Simulation summary

## hydroxylated α-Al2O3(0001) with 15.3 bridging OH/nm², reaction O-SiMe3* + NH3 → O-H* + SiMe3(NH2) (inhibitor's displacement; following O-H* + SiMe3(NMe2) → O-SiMe3* + HNMe2; the grafted Si is bonded to one O of the surface), A = 1.37 nm² per surface cell
transition-state theory on r2SCAN+rVV10 results
remark: not checked against measurements
log₁₀ of the rate of crossing the barrier from the gas, per free site, in s⁻¹, at p = 1 Torr and T = 100 °C: -22.9
log₁₀ of the rate of crossing the barrier from the gas, per free site, in s⁻¹, at p = 1 Torr and T = 200 °C: -17.7
log₁₀ of the rate of crossing the barrier from the gas, per free site, in s⁻¹, at p = 1 Torr and T = 300 °C: -14.3
log₁₀ of the rate of crossing the barrier from the gas, per free site, in s⁻¹, at p = 1 Torr and T = 400 °C: -11.9
log10 of the rate coefficient in s⁻¹ for crossing the barrier out of the adsorbed state at 100 °C: -18.8
log10 of the rate coefficient in s⁻¹ for crossing the barrier out of the adsorbed state at 200 °C: -12.3